Within LDA, Cd<sub>5</sub>Hg<sub>2</sub>STe<sub>6</sub> in Cm (ε<sub>biax</sub> = +2.4% in the (001) plane) (remark: doubtful: the gap is so narrow that the bands may be crossed or inverted) is found to have a theoretical smallest direct gap of 0.036 eV.
Within evGW0@PBEsol, ordered AgCl<sub>0.5</sub>I<sub>0.25</sub>Br<sub>0.25</sub> in Fmm2 is found to have a theoretical VBM–CBM gap of 2.12 eV.